Crystal  Case  Functional  Remark  ΔE_ads, reactive, from the gas phase (exothermic < 0) [eV]
acetylacetone (enol) adsorbed on bare bixbyite Y2O3(111)  coverage 0.52 per nm², reacted: split into C5H7O2 (on Y) and H (on O), 1 O-H bond opened  r2SCAN+rVV10  other products may be lower  -3.44
TaCl₅ adsorbed on the clean, buckled-dimer Si(100)-p(2×2) surface  coverage 0.85 per nm², reacted: split into TaCl4 (on Si) and Cl (on Si), 1 Ta-Cl bond opened  RPBE-D3//r2SCAN+rVV10  the same calculation in r2SCAN+rVV10 missed its lab check; other products may be lower  -2.11
HF adsorbed on hydroxylated monoclinic ZrO2(-111), with 4.5 bridging OH per nm²  coverage 0.75 per nm², reacted: split into F (on Zr) and H (on O), 1 F-H bond opened  HSE06-D3//r2SCAN+rVV10  not checked against measurements; other products may be lower  -1.73
H2S adsorbed on bare monoclinic HfO2(001)  coverage 0.95 per nm², reacted: split into SH (on Hf) and H (on O), 1 S-H bond opened  r2SCAN+rVV10  not checked against measurements; the surface is metastable, as it has a lower form; other products may be lower  -2.41
F₂ adsorbate on a clean MgO(100) substrate  coverage 0.71 per nm², reacted: split into 2 × F (on Mg), 1 F-F bond opened  rev-vdW-DF2//r2SCAN+rVV10  not checked against measurements  -4.04
Mo(C₆H₆)₂ on p(2×2)-O/Ru(0001), 0.25 ML O in hcp hollows  coverage 0.99 per nm², reacted: split into MoC6H6 (on O and Ru) and C6H6 (unbound), 6 Mo-C bonds opened  r2SCAN+rVV10  not checked against measurements; other products may be lower  -2.84
SiH₃ adsorbed on α-cristobalite SiO₂(101) with a mixed termination of 2.4 trimethylsiloxy and 2.4 OH nm⁻²  coverage 0.61 per nm², reacted: split into SiCH5 (with CH3 from the surface, unbound) and H (on Si), 1 Si-H bond opened  rev-vdW-DF2//r2SCAN+rVV10  not checked against measurements; one of several forms of this termination; other products may be lower  -0.22
HI adsorbed on bare Rh(111)  coverage 1.01 per nm², reacted: split into I (on Rh) and H (on Rh), 1 I-H bond opened  rev-vdW-DF2  the same calculation in r2SCAN+rVV10 missed its lab check; other products may be lower  -2.78
HBr adsorbate on NH₂/NH-terminated β-Si₃N₄(0001) (6.0 NH₂ nm⁻², 6.0 NH nm⁻²)  coverage 0.67 per nm², reacted: split into Br (unbound) and H (on N), 1 Br-H bond opened  HSE06-D3//r2SCAN+rVV10  not checked against measurements; other products may be lower  -1.31
ZrCp(NMe2)3 adsorbed on bare rutile TiO2(110)  coverage 0.87 per nm², reacted: split into ZrC9H17N2 (on O and Ti) and C2H6N (on Ti), 1 Zr-N bond opened  HSE06-D3//r2SCAN+rVV10  not checked against measurements; depends on the slab's thickness; other products may be lower  -4.65
Al₂Cl₆ adsorbed on the clean Cu(111) surface  coverage 1.14 per nm², reacted: split into Al2Cl5 (on Cu) and Cl (on Cu), 2 Al-Cl bonds opened  vdW-DF2  the same calculation in r2SCAN+rVV10 missed its lab check; other products may be lower  -0.32
SiH(NMe2)3 adsorbed on bare Ir(111)  coverage 0.98 per nm², reacted: split into SiC6H18N3 (on Ir) and H (on Ir), 1 Si-H bond opened  vdW-DF2  the same calculation in r2SCAN+rVV10 missed its lab check; other products may be lower  -1.62
AlMe3 adsorbed on hydroxylated bixbyite In2O3(111), with 3.4 bridging OH per nm²  coverage 0.56 per nm², reacted: split into AlC2H6 (on O) and CH3 (on O), 1 Al-C bond opened  rev-vdW-DF2//r2SCAN+rVV10  not checked against measurements; electrons probably enter the slab's conduction band, so it's sensitive to the cell and method; counts from the monomer, though the vapour can be largely dimers; other products may be lower  -2.85
AlMeCl2 adsorbed on bare Co(0001)  coverage 1.19 per nm², reacted: split into AlCH3 (on Co) and 2 × Cl (on Co), 2 Al-Cl bonds opened  rev-vdW-DF2  the same calculation in r2SCAN+rVV10 missed its lab check; counts from the monomer, though the vapour can be largely dimers  -2.12
RuO₄ on Mo(110) precovered with 0.5 ML O in threefold hollow sites, (2×1) cell  coverage 0.89 per nm², reacted: split into RuO3 (on Mo) and O (on Mo), 1 Ru-O bond opened  r2SCAN+rVV10  not checked against measurements; other products may be lower  -6.89
ZnMe2 adsorbed on bare amorphous InGaZnO4  coverage 0.86 per nm², reacted: split into ZnCH3 (on O) and CH3 (on In), 1 Zn-C bond opened  rev-vdW-DF2//r2SCAN+rVV10  not checked against measurements; one small patch, and a learned potential made the glass; other products may be lower  -2.18
SiMe3Cl adsorbed on Ge(100)-(2×1), with one OH and one H on each dimer, and every OH on the same side of the row  coverage 0.78 per nm², reacted: split into SiC3H9 (on O) and Cl (unbound), 1 Si-Cl bond opened  r2SCAN+rVV10  not checked against measurements; other products may be lower  -0.94
TMI on a clean Al(111) surface  coverage 0.91 per nm², reacted: split into InC2H6 (on Al) and CH3 (on Al), 1 In-C bond opened  rev-vdW-DF2  the same calculation in r2SCAN+rVV10 missed its lab check; other products may be lower  -1.17
SiH₂I₂ adsorbed on a bare Si₀.₅Ge₀.₅(100) slab, p(2×2), dimers buckled  coverage 0.82 per nm², reacted: split into SiH2I (on Ge and Si) and I (on Si), 1 I-Si bond opened  ωB97M-V//r2SCAN+rVV10  the same calculation in r2SCAN+rVV10 missed its lab check; one random arrangement of the alloy; other products may be lower  -2.95
HCOOH adsorbed on clean cubic TaN(100) (distorted)  coverage 0.65 per nm², reacted: split into CHO2 (on Ta) and H (on N), 1 O-H bond opened  r2SCAN+rVV10  this method missed its lab check; the thin slab distorts; the surface is metastable, as it has a lower form; other products may be lower  -3.06
SiH3 adsorbed on bare RuAl(110)  coverage 1.00 per nm², reacted: split into SiH (on Ru) and 2 × H (on Ru), 2 Si-H bonds opened  vdW-DF2  the same calculation in r2SCAN+rVV10 missed its lab check; other products may be lower  -3.15
HF adsorbed on the clean W(110) surface  coverage 0.88 per nm², reacted: split into F (on W) and H (on W), 1 F-H bond opened  vdW-DF2  the same calculation in r2SCAN+rVV10 missed its lab check; other products may be lower  -1.78
H₂ on clean β-Ga₂O₃(010)  coverage 0.73 per nm², reacted: split into H (on Ga) and H (on O), 1 H-H bond opened  RPBE-D3//r2SCAN+rVV10  the surface is metastable, as it has a lower form; other products may be lower  -0.83
BCl3 adsorbed on fluorinated wurtzite ZnO(10-10), with 11.9 F per nm²  coverage 0.75 per nm², reacted: split into BCl2 (on O) and Cl (on Zn), 1 B-Cl bond opened  RPBE-D3//r2SCAN+rVV10  not checked against measurements; the surface is metastable, as it has a lower form; other products may be lower  -1.15